DFT results

At the r²SCAN level, cleavage through a sheet of interstitial O in the (10-10) plane of NTa in P-6m2 (WC-type, O at 2.95 atoms/nm² (1 per 4 primitive cells of the plane), neutral cell, cleavage between planes 1.70 Å apart, N outermost on one fracture face and Ta on the other) (remark: not checked against measurements; r2SCAN probably overstates the clean faces' magnetism) shows a change in the work of rigid separation from the pure host value, per oxygen atom of -2.85 eV, a maximum traction under rigid separation of 51.9 GPa and a relative change in cohesive strength (peak traction) vs. the pure crystal of -17.4 %.